mBEEF gives In3Se2S2 (P-1) a near-Fermi-level density of states (DOS, window half-width ≈ 0.4 eV) of 0.191 states/eV per atom.
r2SCAN gives a neutral vacant gallium site (VGa) (8-fold site) in BaIn4Ga3 (P4/mmm, tetragonal) (supercell size: 32 atoms) a near-Fermi-level density of states (DOS, window half-width ≈ 0.4 eV) of 0.306 states/eV per atom.
LDA predicts that MgHfRh4Zn2 (P4/mmm) has a near-Fermi-level density of states (DOS, window half-width ≈ 0.4 eV) of 0.410 states/eV per atom.
PBEsol gives an aluminum dopant on a platinum site (AlPt) in MoPt2-type WPt2 (1 out of 18) a near-Fermi-level density of states (DOS, window half-width ≈ 0.4 eV) of 0.535 states/eV per atom.
vdW-DF2 gives an arsenic dopant on a sulfur site (AsS) in WSTe (F-43m, cubic) (1 out of 16) (remark: doubtful: the cells may differ in a second way, such as a distortion that only some of them made, so their differences needn't come from the stated change) a near-Fermi-level density of states (DOS, window half-width ≈ 0.4 eV) of 0.604 states/eV per atom.
PBEsol predicts that neutral antisite platinum on the hafnium sublattice (PtHf) in HfPt5Al (P4/mmm, tetragonal) (supercell size: 28 atoms) has a near-Fermi-level density of states (DOS, window half-width ≈ 0.4 eV) of 0.560 states/eV per atom.
PBEsol predicts that Se substituting for N (site 6 of 6) in HfZr4NbN6 (P3m1) (1 in 18) has a near-Fermi-level density of states (DOS, window half-width ≈ 0.4 eV) of 0.343 states/eV per atom.
OFR2 predicts that ZrV15C8S8 (P3m1) has a near-Fermi-level density of states (DOS, window half-width ≈ 0.4 eV) of 0.705 states/eV per atom.
vdW-DF-cx predicts that ordered PtS0.8Se0.6Te0.6 (P3m1, trigonal) has a near-Fermi-level density of states (DOS, window half-width ≈ 0.4 eV) of 0.292 states/eV per atom.
BLYP predicts that a sodium dopant on a titanium site (NaTi) (15-fold site) in Mn5Si3-type Ti5Si3 (1 out of 20) has a near-Fermi-level density of states (DOS, window half-width ≈ 0.4 eV) of 0.736 states/eV per atom.
r2SCAN predicts that a nitrogen dopant on an oxygen site (NO) (next to 2 Cu) in Ba2CuO3 (Immm, orthorhombic) (1 out of 15) has a near-Fermi-level density of states (DOS, window half-width ≈ 0.4 eV) of 0.147 states/eV per atom.
HSE06+D3(BJ) predicts that a neutral vacant sulfur site (VS) (site 1 of 4) in TaSn3S8 (P-3m1, trigonal) (supercell size: 36 atoms) has a near-Fermi-level density of states (DOS, window half-width ≈ 0.4 eV) of 0.128 states/eV per atom.
HSE12s gives Sr4Cu15AgAs8 (Cm, monoclinic) a near-Fermi-level density of states (DOS, window half-width ≈ 0.4 eV) of 0.142 states/eV per atom.
LDA predicts that a neutral vacant scandium site (VSc) in YSc2N (R-3m, rhombohedral) (supercell size: 36 atoms) has a near-Fermi-level density of states (DOS, window half-width ≈ 0.4 eV) of 0.982 states/eV per atom.
HSE06 predicts that Pt8ZrSn7 (P-6m2) (far pair) has a near-Fermi-level density of states (DOS, window half-width ≈ 0.4 eV) of 0.351 states/eV per atom.
r2SCAN+D3(BJ) gives Nb2W2S3Se5 (Pm) a near-Fermi-level density of states (DOS, window half-width ≈ 0.4 eV) of 0.385 states/eV per atom.
HSE06 predicts that HfTi4MoN6 (C2/m, monoclinic) has a near-Fermi-level density of states (DOS, window half-width ≈ 0.4 eV) of 0.292 states/eV per atom.
r2SCAN+D3(BJ) gives neutral antisite selenium on the antimony sublattice (SeSb) (next to 1 S) in Sb6S2Se2Te5 (P-1, triclinic) (supercell size: 30 atoms) a near-Fermi-level density of states (DOS, window half-width ≈ 0.4 eV) of 0.150 states/eV per atom.
v2-sregTM predicts that neutral interstitial hydrogen (H_i) in Sc3Si5 (P1, triclinic) (supercell size: 32 atoms) has a near-Fermi-level density of states (DOS, window half-width ≈ 0.4 eV) of 0.284 states/eV per atom.
r2SCAN+SOC predicts that Mg2RuPt9 (P4/mmm, tetragonal) has a near-Fermi-level density of states (DOS, window half-width ≈ 0.4 eV) of 0.882 states/eV per atom.
r2SCAN+rVV10 gives TiRh2Ni (P4/mmm, tetragonal) a near-Fermi-level density of states (DOS, window half-width ≈ 0.4 eV) of 0.829 states/eV per atom.
PBEsol gives MgScAu4Al2 (R-3m, rhombohedral) a near-Fermi-level density of states (DOS, window half-width ≈ 0.4 eV) of 0.385 states/eV per atom.
BEEF-vdW gives La2Ni4AgP3 (P-4m2, tetragonal) a near-Fermi-level density of states (DOS, window half-width ≈ 0.4 eV) of 0.567 states/eV per atom.
HSE06 gives a zinc dopant on a magnesium site (ZnMg) (next to 7 Ag, 4 Mg and 3 Pd) in Mg4Pd2Ag3 (P-3m1, trigonal) (1 out of 16) a near-Fermi-level density of states (DOS, window half-width ≈ 0.4 eV) of 0.301 states/eV per atom.